Calculated properties

When Y2Mg3In4 (Cmce) is calculated with r2SCAN meta-GGA, the mean Bader atomic volume of yttrium is 19.8 Å3, the mean Bader atomic volume of magnesium is 8.1 Å3 and the mean Bader atomic volume of indium is 39.2 Å3. When perovskite lutetium chromite is calculated with r2SCAN+U, the mean Bader atomic volume of lutetium is 11.4 Å3, the mean Bader atomic volume of chromium is 7.4 Å3 and the mean Bader atomic volume of oxygen is 11.5 Å3. When tetragonal LaZn2Sn2 (#139) is calculated with r2SCAN meta-GGA, the mean Bader atomic volume of lanthanum is 25.5 Å3, the mean Bader atomic volume of zinc is 17.9 Å3 and the mean Bader atomic volume of tin is 29.0 Å3. When ThPtAl4Ge2 (R-3m) is calculated with r2SCAN meta-GGA, the mean Bader atomic volume of thorium is 24.4 Å3, the mean Bader atomic volume of platinum is 40.2 Å3, the mean Bader atomic volume of aluminum is 7.8 Å3 and the mean Bader atomic volume of germanium is 32.4 Å3. We ran r2SCAN meta-GGA on orthorhombic Sm3Si2O8Cl (#62) and found that its mean Bader atomic volume of samarium is 15.3 Å3, its mean Bader atomic volume of silicon is 2.8 Å3, its mean Bader atomic volume of oxygen is 15.0 Å3 and its mean Bader atomic volume of chlorine is 26.4 Å3. We ran r2SCAN meta-GGA on orthorhombic Sr2CeZnS5 (#36) and found that its mean Bader atomic volume of strontium is 19.0 Å3, its mean Bader atomic volume of cerium is 18.1 Å3, its mean Bader atomic volume of zinc is 13.0 Å3 and its mean Bader atomic volume of sulfur is 29.8 Å3. When Cs2Mn(SO4)F3 (P21/c) is calculated with r2SCAN+U, the mean Bader atomic volume of cesium is 36.1 Å3, the mean Bader atomic volume of manganese is 7.7 Å3, the mean Bader atomic volume of sulfur is 3.6 Å3, the mean Bader atomic volume of oxygen is 17.0 Å3 and the mean Bader atomic volume of fluorine is 15.4 Å3. We ran r2SCAN meta-GGA on cubic Pd4InSn12 (#204) and found that its mean Bader atomic volume of palladium is 21.8 Å3, its mean Bader atomic volume of indium is 27.6 Å3 and its mean Bader atomic volume of tin is 26.0 Å3. We ran r2SCAN+rVV10 on SrCoSi (P4/nmm) and found that its mean Bader atomic volume of strontium is 25.3 Å3, its mean Bader atomic volume of cobalt is 14.7 Å3 and its mean Bader atomic volume of silicon is 27.5 Å3. We ran r2SCAN meta-GGA on cubic SrSnB12 (#225) and found that its mean Bader atomic volume of strontium is 16.7 Å3, its mean Bader atomic volume of tin is 19.8 Å3 and its mean Bader atomic volume of boron is 9.2 Å3. We ran r2SCAN meta-GGA on hexagonal Ca3Mg5Ag (#189) and found that its mean Bader atomic volume of calcium is 17.6 Å3, its mean Bader atomic volume of magnesium is 29.8 Å3 and its mean Bader atomic volume of silver is 49.5 Å3. When orthorhombic Ti3TaZn2 (#47) is calculated with r2SCAN meta-GGA, the mean Bader atomic volume of titanium is 12.1 Å3, the mean Bader atomic volume of tantalum is 22.7 Å3 and the mean Bader atomic volume of zinc is 19.0 Å3.